DFT results

2H-tungsten disulfide (scheme: MBD-FI, parts: layers) was studied in HSE06+MBD-FI (on r2SCAN+D4's structures), where its interlayer binding energy (HSE06+MBD-FI) equals 18.6 meV Å⁻².

CaTl2S2 (space group #166) (scheme: MBD-FI, parts: layers) was studied in HSE06+MBD-FI, where its interlayer binding energy (HSE06+MBD-FI) equals 18.7 meV Å⁻².